When mobile electrons in Sr3Lu2O6 (I4/mmm, no. 139) is calculated with HSE06 + spin-orbit coupling, the Seebeck coefficient S at T = 300 K and doping concentration 1e+18 cm⁻³ is -377 uV/K, the Seebeck coefficient S at T = 300 K and doping concentration 1e+19 cm⁻³ is -189 uV/K, the Seebeck coefficient S at T = 300 K and doping concentration 1e+20 cm⁻³ is -57 uV/K and the Seebeck coefficient S at T = 300 K and doping concentration 1e+21 cm⁻³ is -30 uV/K.
We ran r2SCAN + spin-orbit coupling on mobile electrons in Ba2Cu2ZrS5 (C2/m, no. 12) (remark: The undoped crystal's own electrons and holes change the coefficient by 10 μV/K or more up to 10¹⁹ per cm³ at 600 K and up to 10²⁰ at 900 K, and the second set's often at heavier doping and lower temperature too. Those values hang on the gap, and on giving electrons and holes the same relaxation time. r2SCAN usually makes a gap too narrow. HSE06 gives these bands a gap of 0.95 eV) and found that its Seebeck coefficient S at T = 300 K and doping concentration 1e+18 cm⁻³ is -472 uV/K, its Seebeck coefficient S at T = 300 K and doping concentration 1e+19 cm⁻³ is -280 uV/K, its Seebeck coefficient S at T = 300 K and doping concentration 1e+20 cm⁻³ is -122 uV/K and its Seebeck coefficient S at T = 300 K and doping concentration 1e+21 cm⁻³ is -35 uV/K.